Within r2SCAN, trigonal TiMo3C2N2 (P-3m1) is found to have a formation energy of -0.53 eV per atom.
Within PBE, the point defect N_O in tetragonal ZrO2 (zirconium(IV) oxide) (P4_2/nmc) (6.25% N-doped) is found to have a lattice constant a of 3.647 Å, a lattice constant c of 5.247 Å, a mean distance from the doped site to its 2 nearest neighbours of 2.094 Å and a change in volume per atom of 0.712 %.
The neutral point defect Mo_Nb in hexagonal NbMoN2 (P-6m2) (supercell of 36 atoms) was studied in r2SCAN+rVV10, where its density of states within about 0.4 eV of the Fermi level equals 0.438 states/eV per atom.
Within r2SCAN, orthorhombic Pt2GeSi (Pmma) is found to have a lattice constant a of 4.945 Å, a lattice constant b of 4.949 Å and a lattice constant c of 4.997 Å.
triclinic Si2GeN4 (P1) was studied in r2SCAN (remark: doubtful: it includes the strain energy of another functional's geometry), where its formation energy equals -0.93 eV per atom.
Within SevenNet-0+D3(BJ) (machine-learned potential), Sb4Se3Te3 (Pm) is found to have a formation energy of -0.21 eV per atom.
Within MACE-MPA-0 (machine-learned potential), orthorhombic Fe3Co (Cmmm) is found to have a formation energy of -0.02 eV per atom.
Within HSE06@PBE, a (10-10)-oriented wurtzite aluminum monophosphide surface (slab thickness = 13.4 Å) is found to have a computed band gap of 2.51 eV. In experiments on bulk AlP (zincblende, F-43m), the band gap is 2.41 eV (300 K, indirect).
A two-dimensional (2D) nanosheet of GaTe (gallium monotelluride) was studied in PBE+D3, where its electron affinity equals 3.59 eV.
Within r2SCAN, a (110)-oriented tetragonal RuNi surface (P4/mmm) (slab thickness = 7.3 Å) is found to have a work function of 4.95 eV.
Within HSE06@PBE, GaAl2Sb3 (Imm2) is found to have a computed smallest direct gap of 1.323 eV.
The neutral point defect V_N (site 3 of 6) in monoclinic GaAlN2 (Cm) (supercell of 24 atoms) was studied in LDA (remark: doubtful), where its net spin moment of the cell equals 0.179 μB and its largest spin moment on one atom equals 0.022 μB.
Within PBE+D3(BJ), Cl substituting for S (site 3 of 3) in Hf2ZrS3Se3 (P3m1) (1 in 12) is found to have a lattice constant a of 3.664 Å, a lattice constant c of 17.77 Å, a mean distance from the doped site to its 3 nearest neighbours of 2.668 Å and a change in volume per atom of -0.060 %.
Within MACE-MPA-0+D3(BJ) (machine-learned potential), the (001) surface of W2MoSi6 (C222) (6.6 Å film) is found to have a surface energy of 2.55 J/m².
The point defect P_O (site 1 of 3) in a sheet of MoO3 (molybdic anhydride) (4.17% P-doped) was studied in PBEsol (remark: doubtful), where its electron affinity equals 6.89 eV.
rhombohedral Lu4Al3GaO12 (R3) was studied in PBE, where its density equals 7.652 g/cm³, its mean distance to the nearest neighbour equals 2.006 Å, its lattice constant a equals 5.284 Å, its lattice constant c equals 28.07 Å, its mean distance from Al to its 6 nearest neighbours equals 1.988 Å and its mean distance from Ga to its 6 nearest neighbours equals 2.074 Å.
Within PBE+D3(BJ), a sheet of Sc2Te3 (R-3m) (3 layers) is found to have a mean distance to the nearest neighbour of 2.861 Å, a height between the outermost atoms of 26.82 Å and a mean spacing of the layers of 9.954 Å.
Within LDA, a (110)-oriented cubic NiMg surface (Pm-3m) (slab thickness = 10.6 Å) is found to have a work function of 3.96 eV.
Within LDA, the (111) surface plane of cubic Li3Sb (trilithium antimonide) (Pm-3m) (slab thickness = 4.7 Å) is found to have an ionization energy of 4.35 eV. When Li3Sb (α, Na3As type, P63/mmc) is measured, the ionisation energy is 3.9 eV (photoemissive threshold).
Within PBEsol, a (110)-oriented tetragonal TiVCN surface (P4/mmm) (slab thickness = 6.2 Å) is found to have a density of states within about 0.2 eV of the Fermi level of 0.642 states/eV per atom.
Within PBEsol, a (010)-oriented orthorhombic IrPtSi2 surface (Pmc2_1) (slab thickness = 6.0 Å) is found to have a work function of 3.87 eV.
The (110) surface of MnRh (Pm-3m) (12.7 Å film) was studied in PBEsol, where its surface energy equals 2.24 J/m².
Within r2SCAN+rVV10, a (11-20)-oriented trigonal LiNiOS surface (P3m1) (slab thickness = 4.5 Å) is found to have a computed band gap of 0.00 eV.
Within PBE, the point defect Ta_Sc in cubic ScNi2 (Fd-3m) (sublattice concentration 1/8) is found to have a substitution energy of 1.13 eV.
Within PBEsol, rhombohedral LaYAl2O6 (R32) is found to have a lattice constant a of 5.315 Å and a lattice constant c of 12.87 Å.
Cl substituting for Se (site 3 of 3) in HfTiSSe3 (P3m1) (1 in 12) was studied in optB88-vdW, where its density of states within about 0.4 eV of the Fermi level equals 0.265 states/eV per atom.
Within MACE-MPA-0+D3(BJ) (machine-learned potential), the point defect As_Se in hexagonal MoSeTe (P-6m2) (sublattice concentration 1/8) is found to have a substitution energy of 1.28 eV.
Within PBEsol, Chevrel-phase lanthanum molybdenum sulfide (remark: doubtful: the average over energy may be far from the value at the Fermi level itself, and can even change the other way) is found to have a density of states within about 0.4 eV of the Fermi level of 0.296 states/eV per atom.
orthorhombic Cu3Sn (Pmmn) was studied in revPBE (remark: doubtful: it includes the strain energy of another functional's geometry), where its formation energy equals 0.02 eV per atom. In the lab, Cu3Sn (Pmmn) shows a formation enthalpy of -32.8 kJ/mol, or -0.085 eV/atom (orthorhombic Cu3Ti type).
Ag3AuIn4N4I4 (C2) was studied in PBE, where its formation energy equals 0.20 eV per atom.
Within PBEsol, a (11-20)-oriented rhombohedral Si2GeSn surface (R3m) (d_slab = 8.2 Å, hydrogen termination) is found to have an ionization energy of 4.55 eV.
trigonal Al4TeSe2S (P3m1) (with +0.75% equibiaxial strain parallel to (0001) in the ordered crystal's frame) was studied in PBE+D3(BJ), where its lattice constant a equals 3.799 Å and its lattice constant c equals 16.24 Å.